First-principles data

[PBEsol] the bcc Mo(110) / 3 atomic planes of Ta-terminated rock-salt TaN(111) / bcc W(110) junction, listed from the bottom up, matched at 6:5:6 surface cells, strained by up to 1.1%, each crystal's close-packed rows turned from the last one's by 19° then 19° (remark: the same calculation in r2SCAN missed its lab check; an idealized interface): W_adh between the lower Mo slab and TaN = 5.35 J m⁻², work of adhesion between the TaN and the upper W = 5.63 J m⁻²
[RPBE] hcp Ru(0001) / Si-terminated fluorite CoSi2(111) junction, listed from the bottom up, matched at 16:9 surface cells, strained by up to 2.1%, close-packed rows parallel (remark: the same calculation in r2SCAN missed its lab check; an idealized interface): work of adhesion between lower Ru and upper CoSi2 = 3.26 J m⁻²
[RPBE] (111)-oriented rocksalt-TaN/fcc-Al heterointerface with N termination on the TaN side, listed from the bottom up, matched at 13:16 surface cells, strained by up to 0.4%, each crystal's close-packed rows turned from the last one's by 14° (remark: the same calculation in r2SCAN missed its lab check; an idealized interface): work of adhesion between TaN (bottom) and Al (top) = 0.96 J m⁻²
[RPBE] hcp Ru(0001) / Al-terminated θ-CuAl2(110) junction, listed from the bottom up, matched at 13:4 surface cells, strained by up to 0.8%, each crystal's close-packed rows turned from the last one's by 14° (remark: the same calculation in r2SCAN missed its lab check; an idealized interface): work of adhesion between lower Ru and upper CuAl2 = 2.51 J m⁻²
[PBEsol] fcc Ir(111) / 4 atomic planes of CsCl-type RuAl(110) / fcc Ir(111) junction, listed from the bottom up, matched at 15:8:15 surface cells, strained by up to 2.2%, close-packed rows parallel, the two leads twinned (remark: the same calculation in r2SCAN missed its lab check; an idealized interface): work of adhesion between the RuAl and the upper Ir = 4.96 J m⁻²
[RPBE] fcc Cu(111) / 3 atomic planes of Ta-terminated rock-salt TaN(111) / hcp Ru(0001) junction, listed from the bottom up, matched at 13:9:12 surface cells, strained by up to 1.4%, each crystal's close-packed rows turned from the last one's by 14° then 30° (remark: the same calculation in r2SCAN missed its lab check; an idealized interface): W_adh between the lower Cu slab and TaN = 3.29 J m⁻², work of adhesion between the TaN and the upper Ru = 4.92 J m⁻²
[RPBE] the bcc Mo(001) / hcp Ru(10-10) junction, listed from the bottom up, matched at 7:6 surface cells, strained by up to 1.5%, each crystal's close-packed rows turned from the last one's by 11° (remark: the same calculation in r2SCAN missed its lab check; an idealized interface; a lower structure may exist): adhesion work of Ru atop Mo = 4.29 J m⁻²
[PBEsol] fcc-Cu(111)/MnP-structured PdSi(010) heterointerface, listed from the bottom up, matched at 24:4 surface cells, strained by up to 1.4%, each crystal's close-packed rows turned from the last one's by 5° (remark: the same calculation in r2SCAN missed its lab check; an idealized interface): work of adhesion between lower Cu and upper PdSi = 2.60 J m⁻²
[r2SCAN] hcp Ru(0001)/TaC(001)/hcp Ru(0001) sandwich with 4 atomic layers of rock-salt TaC, listed from the bottom up, matched at 5:3:5 surface cells, strained by up to 2.5%, each crystal's close-packed rows turned from the last one's by 14° then 14° (remark: this method missed its lab check; an idealized interface; a lower structure may exist): work of adhesion between the TaC and the upper Ru = 3.10 J m⁻²
[rev-vdW-DF2] coincidence interface of Al3Sc(111) with two sheets of graphene, matched at 3:16 surface cells, rotated by 30°, graphene strained by 1.8% and 1.8% (remark: the same calculation in r2SCAN missed its lab check; an idealized interface): thermodynamic work of adhesion = 0.33 J m⁻²
[r2SCAN] metal/barrier/metal stack of fcc Rh(111), 4 atomic planes of NaCl-structure TaN(001), and fcc Rh(111), listed from the bottom up, matched at 15:10:15 surface cells, strained by up to 2.2%, each crystal's close-packed rows turned from the last one's by 4° then 4°, the two leads twinned (remark: this method missed its lab check; an idealized interface; it has moments that may be an artifact): work of adhesion between the TaN and the upper Rh = 4.14 J m⁻²
[PBEsol] bcc Mo(001) / Al-terminated θ-CuAl2(001) junction, listed from the bottom up, matched at 4:1 surface cells, strained by up to 2.5%, each crystal's close-packed rows turned from the last one's by 45° (remark: the same calculation in r2SCAN missed its lab check; an idealized interface): work of adhesion between lower Mo and upper CuAl2 = 4.61 J m⁻²
[r2SCAN] contact between (111)-oriented fcc Au and (0001)-oriented hcp Ru, listed from the bottom up, matched at 13:16 surface cells, strained by up to 1.4%, each crystal's close-packed rows turned from the last one's by 14° (remark: this method missed its lab check; an idealized interface): adhesion work of Ru atop Au = 2.70 J m⁻²
[RPBE] coherent interface of Al(111) with Ti-terminated TiN(111), matched at 1:1 surface cells, rotated by 0°, TiN strained by -5.6% and -5.6% (remark: the same calculation in r2SCAN missed its lab check; an idealized interface; the partner is strained, as a thick film wouldn't be): thermodynamic work of adhesion = 3.63 J m⁻²
[r2SCAN] fcc Cu(111) / Y-terminated C15 Al2Y(111) junction, listed from the bottom up, matched at 19:4 surface cells, strained by up to 0.4%, each crystal's close-packed rows turned from the last one's by 23° (remark: this method missed its lab check; an idealized interface): work of adhesion between lower Cu and upper Al2Y = 2.55 J m⁻²
[RPBE] bcc Mo(110) / AlNi-terminated Cmmm Ni5Al3(001) junction, listed from the bottom up, matched at 14:4 surface cells, strained by up to 2.4%, close-packed rows parallel (remark: the same calculation in r2SCAN missed its lab check; an idealized interface): work of adhesion between lower Mo and upper Ni5Al3 = 3.56 J m⁻²
[r2SCAN] CsCl-type RuAl(110) / 4 atomic planes of bcc Mo(110) / CsCl-type RuAl(110) junction, listed from the bottom up, matched at 2:4:2 surface cells, strained by up to 3.5%, close-packed rows parallel (remark: this method missed its lab check; an idealized interface; it has moments that may be an artifact): work of adhesion per unit area between molybdenum and the upper RuAl crystal = 5.54 J m⁻²
[PBEsol] the coincidence interface of tetragonal MoSi2(110) with N-terminated TiN(111), matched at 4:9 surface cells, rotated by 0.1°, TiN strained by 0.9% and 0.6% (remark: the same calculation in r2SCAN missed its lab check; an idealized interface; a lower structure may exist): thermodynamic work of adhesion = 2.86 J m⁻², work of separation for a clean split at the interface, with no atoms transferred between the faces = 3.83 J m⁻²
[RPBE] the coincidence interface of Ir(111) with bcc Ta(110), matched at 6:5 surface cells, rotated by 19.5°, Ta strained by 0.8% and -1.3% (remark: the same calculation in r2SCAN missed its lab check; an idealized interface): thermodynamic work of adhesion = 4.85 J m⁻²
[r2SCAN] bcc-W(110)/2-monolayer bcc-Ta(110)/bcc-W(110) stack, listed from the bottom up, strained by up to 2.7%, close-packed rows parallel (remark: this method missed its lab check; an idealized interface): adhesion energy per unit area between the Ta and the upper W = 6.47 J m⁻²
[r2SCAN] bcc Mo(110) / 7 atomic planes of N-terminated WC-type TaN(0001) / bcc Mo(110) junction, listed from the bottom up, matched at 15:14:15 surface cells, strained by up to 0.9%, close-packed rows parallel (remark: this method missed its lab check; an idealized interface): work of adhesion between the TaN and the upper Mo = 5.26 J m⁻²
[RPBE] L12 Al3Sc(111) / C54 TiSi2(001) junction, listed from the bottom up, matched at 3:4 surface cells, strained by up to 2.7%, close-packed rows parallel, with a the shortest axis and c the longest (remark: the same calculation in r2SCAN missed its lab check; an idealized interface): W_adh for Al3Sc (bottom)/TiSi2 (top) = 2.12 J m⁻²
[RPBE] fcc Ir(111) / 1 atomic plane of hcp Ru(0001) / fcc Ir(111) junction, listed from the bottom up, strained by up to 0.4%, close-packed rows parallel, the two leads twinned (remark: the same calculation in r2SCAN missed its lab check; an idealized interface): adhesion energy per unit area between the Ru and the upper Ir = 4.82 J m⁻²
[RPBE] B1 TiC (001)–FCC Rh (111) contact, listed from the bottom up, matched at 10:15 surface cells, strained by up to 1%, each crystal's close-packed rows turned from the last one's by 4° (remark: the same calculation in r2SCAN missed its lab check; an idealized interface): work of adhesion between TiC (bottom) and Rh (top) = 2.29 J m⁻²
[PBEsol] the bcc Mo(110) / bcc W(110) junction, the lowest in energy of 3 small samples, listed from the bottom up, strained by up to 0.3%, close-packed rows parallel, with about 50% of the atoms exchanged at random between the two interfacial planes (remark: the same calculation in r2SCAN missed its lab check; the mixing is imposed, and needn't be stable): Wad (W on Mo, demixing energy included) = 6.75 J m⁻²
[r2SCAN] bcc W(110) / Si-terminated fluorite CoSi2(111) junction, listed from the bottom up, matched at 12:7 surface cells, strained by up to 1.4%, each crystal's close-packed rows turned from the last one's by 24° (remark: this method missed its lab check; an idealized interface): work of adhesion between lower W and upper CoSi2 = 3.89 J m⁻²
[RPBE] fcc Cu(111) / Pnma Rh2Si(010) junction, listed from the bottom up, matched at 14:2 surface cells, strained by up to 2.7%, close-packed rows parallel (remark: the same calculation in r2SCAN missed its lab check; an idealized interface): work of adhesion between lower Cu and upper Rh2Si = 2.19 J m⁻²
[RPBE] fcc Cu(001) / 4 atomic planes of rock-salt TiN(001) / fcc Cu(001) junction, listed from the bottom up, matched at 13:10:13 surface cells, strained by up to 2.4%, each crystal's close-packed rows turned from the last one's by 15° then 15° (remark: the same calculation in r2SCAN missed its lab check; an idealized interface): work of adhesion between the TiN and the upper Cu = 0.69 J m⁻²
[PBEsol] fcc-Cu(111)/CsCl-structured OsSi(110) heterointerface, listed from the bottom up, matched at 18:8 surface cells, strained by up to 1.5%, close-packed rows parallel (remark: the same calculation in r2SCAN missed its lab check; an idealized interface): work of adhesion between lower Cu and upper OsSi = 2.93 J m⁻²
[PBEsol] the fcc Cu(111) / Al3-terminated C15 Al2La(111) junction, listed from the bottom up, matched at 16:3 surface cells, strained by up to 0.8%, each crystal's close-packed rows turned from the last one's by 30° (remark: the same calculation in r2SCAN missed its lab check; an idealized interface; a lower structure may exist): work of adhesion between lower Cu and upper Al2La = 2.65 J m⁻²
[r2SCAN] coincidence interface of Rh(111) with Ti(0001), matched at 16:13 surface cells, rotated by 13.9°, Ti strained by 1.6% and 1.6% (remark: this method missed its lab check; an idealized interface): thermodynamic work of adhesion = 5.47 J m⁻²
[PBEsol] L12 Al3Sc(111) / 7 atomic planes of N-terminated rock-salt TaN(111) / L12 Al3Sc(111) junction, listed from the bottom up, matched at 4:13:4 surface cells, strained by up to 2.1%, each crystal's close-packed rows turned from the last one's by 14° then 14°, the two leads aligned (remark: the same calculation in r2SCAN missed its lab check; an idealized interface): interfacial work of adhesion, TaN to upper Al3Sc = 1.99 J m⁻²